formula  space group  method  remark  energy relative to the composition-weighted average of Co₃Pt and Mn₃Pt in their Pm-3m forms [meV per atom]
MnCo5Pt2  I4/mmm  optB86b-vdW  doubtful  -2.131